* KScS2 in R-3m, (10-14) surface: PBE E_vac − E_VBM 4.69 eV
* zinc blende AlSb: HSE06+D3 formation energy per atom -0.18 eV atom⁻¹; vs measured: formation enthalpy = -50.2 kJ/mol (cubic, 298 K)
* Y2Hf4W9Re3 in P-3m1: PBE atomic volume 18.7 Å³ per atom
* CsScW2O8 in P-3m1: r2SCAN electron self-trapping energy 0.43 eV, self-trapped electron level depth 1.77 eV, depth of the self-trapped electron level on W 1.77 eV
* HfZrO2 in P321: r2SCAN formation energy per atom -2.84 eV atom⁻¹
* YAlO3 in Cmcm: r2SCAN bulk modulus B 213 GPa; vs measured: YAlO3 (Pnma): bulk modulus = 192 GPa
* (11-26)-oriented α-CdUO4 surface: band alignment in G0W0 (on r2SCAN's bands) G₀W₀ ionization energy (IE) of the lowest-energy facet 8.19 eV, EA (G0W0) 4.04 eV
* Li2MgGeO4 in Pnma: r2SCAN atomic volume 10.8 Å³ per atom